DFT results

With PBEsol, we obtain for the (100) surface of SrCaTi2O6 [I-42m] (8.1 Å film) an E_vac − E_VBM of 6.21 eV.
Calculations on Al₂ZrO₅ [Cmcm, #63] with rigid-ion Morse (force field) yield a Θ_D (elastic) of 637.5 K.
With PBEsol, we obtain for Cd₄MnS₅ [Cm, #8] a cell parameter a of 7.065 Å, a lattice parameter b of 4.079 Å and a unit cell dimension c of 16.74 Å.
With PBE+D3(BJ), we obtain for a P dopant on a Se site in 1T-HfSe₂ (12.5% P) a cell parameter a of 3.690 Å, a unit cell dimension c of 5.951 Å, a mean dopant–neighbour distance over the 3 closest atoms of 2.551 Å and a relative variation of the volume per atom of -3.703 %.